DFT results

- Mn2Rh6B [Fm-3m], neutral B interstitial, 36-atom cell: HSE06 hybrid DFT (remark: doubtful) net spin magnetisation per cell 36.87 μB